DFT results

r2SCAN+rVV10//rev-vdW-DF2 predicts that the reaction SiCl2I2* → SiClI2* + Cl* on Si-terminated TiSi(210) (axes b < c < a) (remark: the same calculation in rev-vdW-DF2 missed its lab check; it probably has a faster way to split; no saddle was found on the path) has a maximum energy along the proposed reaction path, relative to the gas-phase reactant of -1.66 eV.
optB88-vdW//rev-vdW-DF2 gives MoOCl₄* dissociation to MoOCl₃* + Cl* on NH/Mo(110) with 5.3 NH species/nm² (1.12 nm² cell) (remark: the same calculation in rev-vdW-DF2 missed its lab check on clean surfaces' barriers; the layer rearranges into a higher form than its reference, and a lower one may exist; no saddle, as the path falls straight to the products) a maximum energy along the proposed reaction path, relative to the gas-phase reactant of -5.59 eV.
r2SCAN+rVV10//rev-vdW-DF2 gives O₂_ads → 2 O_ads on Ru(0001) (C₂H₅ precoverage = 5.9 nm⁻²) (1.02 nm² cell) (remark: the same calculation in rev-vdW-DF2 missed its lab check on clean surfaces' barriers; any barrier to entering the layer is left out; no saddle was found on the path; the top lies below the separated reactants or products) a maximum energy along the proposed reaction path, relative to the gas-phase reactant of -1.82 eV.
r2SCAN+rVV10//rev-vdW-DF2 gives the reaction O2* → 2 O* on Mo/N-terminated β-Mo2N(001) (remark: the same calculation in rev-vdW-DF2 missed its lab check; it probably has a faster way to split; no saddle, as the path falls straight to the products; a reactant or product has no intact minimum) a maximum energy along the proposed reaction path, relative to the gas-phase reactant of -3.03 eV.
r2SCAN+rVV10//rev-vdW-DF2 gives the loss of one H atom from adsorbed Si₃H₈ to the Co/Si-terminated CoSi(100) surface, leaving SiH₃SiH₂SiH₂* and H* (remark: the same calculation in rev-vdW-DF2 missed its lab check; it probably has a faster way to split; no saddle was found on the path; the slab's lower magnetic state isn't used) a maximum energy along the proposed reaction path, relative to the gas-phase reactant of -3.67 eV.
RPBE//rev-vdW-DF2 gives the bond scission of adsorbed Al(CH₃)₂Br that gives Al(CH₃)₂* and Br* on tungsten (110) (remark: no saddle was found on the path; a reactant or product has no intact minimum) a maximum energy along the proposed reaction path, relative to the gas-phase reactant of -1.27 eV.
RPBE//rev-vdW-DF2 predicts that the elementary step SiH₂Cl₂* → SiHCl₂* + H* over the silicon-terminated (021) facet of C49-phase TiSi₂ (axis convention a < c < b) (remark: no saddle was found on the path) has a maximum energy along the proposed reaction path, relative to the gas-phase reactant of 0.39 eV.
rev-vdW-DF2 predicts that the reaction SiH3F* → SiH2F* + H* on Ir(111) (remark: this method missed its lab check; it probably has a faster way to split; no saddle, as the path falls straight to the products; a reactant or product has no intact minimum; further bonds break past the saddle) has a maximum energy along the proposed reaction path, relative to the gas-phase reactant of -2.52 eV.
RPBE//rev-vdW-DF2 predicts that the reaction Cu(acac)2* → Cu(acac)* + acac* on Al-terminated θ-CuAl2(001) precovered with 1.6 CH3CH(CH2)CH3 per nm² (1.83 nm² cell, acac: acetylacetonate) (remark: the surface itself rearranges; counts from the reactant's rearranged layer; no saddle, as the path falls straight to the products) has a maximum energy along the proposed reaction path, relative to the gas-phase reactant of -1.54 eV.
RPBE//rev-vdW-DF2 predicts that the reaction Cl2* → 2 Cl* on Si-terminated CoSi2(111) (remark: no saddle, as the path falls straight to the products; a reactant or product has no intact minimum) has a maximum energy along the proposed reaction path, relative to the gas-phase reactant of 0.11 eV.
RPBE//rev-vdW-DF2 gives the reaction Al(dmap)I2* → Al(dmap)I* + I* on Al/Ni-terminated NiAl(110) (dmap: 1-dimethylamino-2-propoxide) (remark: the barrier may be far too high, as the path may not begin at the reactant's lowest pose; the path may not begin at the reactant's pose; no saddle was found on the path) a maximum energy along the proposed reaction path, relative to the gas-phase reactant of 0.34 eV.
optB88-vdW//rev-vdW-DF2 gives the reaction Al(CH3)2(Cp)* → Al(CH3)(Cp)* + CH3* on Al-terminated Al3Ti(110) (remark: the same calculation in rev-vdW-DF2 missed its lab check; no saddle was found on the path; a reactant or product has no intact minimum) a maximum energy along the proposed reaction path, relative to the gas-phase reactant of -1.15 eV.
rev-vdW-DF2 predicts that the reaction Al(CH3CH(CH2)CH3)2(CH2CHCH2)* → Al(CH3CH(CH2)CH3)(CH2CHCH2)* + CH3CH(CH2)CH3* on Al/Rh-terminated RhAl(110) (remark: this method missed its lab check; no saddle was found on the path) has a maximum energy along the proposed reaction path, relative to the gas-phase reactant of -2.45 eV.
r2SCAN+rVV10//rev-vdW-DF2 predicts that the reaction AlCpI2* → AlCpI* + I* on Al/Co-terminated CoAl(110) (remark: the same calculation in rev-vdW-DF2 missed its lab check; close to its periodic image, so may depend on the cell's size; the barrier may be far too high, as the path may not begin at the reactant's lowest pose; no saddle was found on the path; the slab's lower magnetic state isn't used) has a maximum energy along the proposed reaction path, relative to the gas-phase reactant of -4.14 eV.
rev-vdW-DF2 gives the bond scission of adsorbed SiH₂Cl₂ that gives SiHCl₂* and H* on rhodium (111) (remark: this method missed its lab check; it probably has a faster way to split; no saddle was found on the path; a reactant or product has no intact minimum) a maximum energy along the proposed reaction path, relative to the gas-phase reactant of -0.32 eV.
rev-vdW-DF2 predicts that the dissociation of adsorbed Al(CH₃)₃ into adsorbed Al(CH₃)₂ and CH₃ on Al-terminated RuAl(100) with 22.3 preadsorbed Ru atoms per nm² (1.07 nm² cell) (remark: this method missed its lab check on clean surfaces' barriers; the program warned about an electronic state; the layer is metastable; no saddle was found on the path) has a maximum energy along the proposed reaction path, relative to the gas-phase reactant of -3.54 eV and a change in peak energy of the proposed reaction pathway from the clean surface, both referenced to the gas phase of -3.00 eV.